We ran PBE+D3(BJ) on TiS2 (space group P-3m1, no. 164) and found that its Fermi-surface average of vF is 3.313 10⁵ m/s.
We ran LDA on the (100) surface of Ga5P4As (space group Imm2) (7.9 Å film) and found that its CBM depth below vacuum is 4.23 eV.
When a sheet of β-PbO (space group Pbcm) (1 layer) is calculated with PBE+D3(BJ), the nearest-neighbor distance averaged over all atoms is 2.246 Å, the vertical distance between the top and bottom atoms is 2.723 Å, the unit-cell parameter a is 4.783 Å and the b-axis length is 5.607 Å.
We ran PBE on a neutral Cl vacancy (site 4 of 6) in Ru2Cl3Br3 (space group Pm) (32-atom cell, from the pure elements) (remark: doubtful: it includes the strain energy of another functional's geometry) and found that its E_form is 2.27 eV.
When an ultrathin sheet of HfTe2 (space group P-3m1, no. 164) (N = 5 layers) is calculated with PBE+D3(BJ), the nearest-neighbor distance averaged over all atoms is 2.874 Å, the vertical distance between the top and bottom atoms is 30.02 Å and the average spacing between neighboring layers is 6.604 Å.
When a neutral vacant N site (Va_N) in In2NP (space group R3m, no. 160) (simulation box of 28 atoms) is calculated with PBE, the DOS within ~0.4 eV of EF is 0.194 states/eV per atom.
We ran LDA on an ultrathin sheet of FeGaCl6 (space group R3, no. 146) (1 monolayer) (remark: doubtful: the cells may be in different spin or electronic states, so their differences needn't come from the stated change) and found that its net magnetization is 0.62 μB/atom.
When hexagonal BaTiS3 (space group P63/mmc, no. 194) is calculated with LAK (remark: doubtful: it includes the strain energy of another functional's geometry), the ΔHf is -1.95 eV atom⁻¹.
When a HfOs(110) slab (space group Pm-3m, no. 221) (t_film = 11.4 Å) is calculated with MACE-MPA-0 (machine-learned potential), the E_surf is 2.23 J/m2.
We ran PBEsol+D3 on a CuPt-ordered In0.5Ga0.5As(11-20) slab (t_film = 6.2 Å) and found that its ionisation energy is 4.97 eV.
When an AgCoNiAl3(11-20) slab (space group P3m1, no. 156) (t_film = 4.2 Å) is calculated with PBE, the E_surf is 1.28 J/m2.
When La2YLuO6 (space group P3m1, no. 156) is calculated with SevenNet-0 (machine-learned potential), the ΔHf is -3.49 eV atom⁻¹.